Calculated properties

r2SCAN with independent particles and r2SCANh's gap, where absorption reaches 1 per μm run on Ag2 O11 Ta4 (R-3c), gap: own, wavelength: 589, thickness: 500 (remark: by direct transitions alone, 0.32 eV above the indirect gap) finished: photon energy at α = 1 × 10⁴ cm⁻¹ = 4.15 eV
HSEsol run on Al1 B2 Bi1 O6 (R-3) finished: average volume per atom = 10.0 Å³ per atom
Boltzmann equation in the hybrid HSE06 run on Al2 Ge1 Mg1 N4 (I-42m) finished: wave-like tunneling fraction of κ_L at room temperature from the Boltzmann transport equation with HSE06 = 0.24 %, ratio of largest to smallest principal lattice thermal conductivity at room temperature from the phonon Boltzmann equation at the HSE06 level = 1.04, smallest eigenvalue of κ_lat (HSE06, phonon BTE, T = 300 K) = 90.48 W/mK, mean fractional phonon linewidth ⟨Γ/ω⟩ at room temperature from HSE06 = 0.3 %, mean phonon thermal conductivity at room temperature from Boltzmann transport with the HSE06 hybrid functional = 92.92 W/mK
r²SCAN run on CuCoO2 delafossite finished: incompressibility = 206 GPa
HSE06 run on Ag1 In1 Te3 Zn1 (I-42d) finished: computed smallest direct gap = 1.23 eV, mass per unit volume = 5.73 g cm⁻³, energy above the convex hull of competing phases = 10 meV/atom
r²SCAN run on Ti3Nb2Ge3 (P63/mcm) finished: E_form = -0.64 eV/atom
r2SCAN+rVV10 run on I2 O5 Sb4 (P21/c) finished: average volume per atom = 22.4 Å³ per atom
r²SCAN run on Co1 Ti1 Zr1 (Pnma), (013) face, spin polarisation off finished: E_vac − E_F = 3.76 eV